{"formula": "Pd4Se", "sg": "P-42_1c", "case": "element: Pd", "xc": "r2SCAN, initial state alone", "mean Pd 3d5/2 core-electron binding energy (CEBE) neglecting final-state effects [eV]": 335.03, "site-to-site spread (max − min) of Pd 3d5/2 binding energies in the initial-state approximation [eV]": 0.00}